When a (010)-oriented film of Ni$_{2}$SnSb (thickness ≈ 10 Å, indices referred to the ordered cell, Au substituted for the outermost Sn) is calculated with LDA, the work function φ is 4.85 eV.
We ran HSE06 on the (110) surface of Pt3Ni (space group Pmmm) (6.6 Å film) and found that its work function φ is 5.17 eV.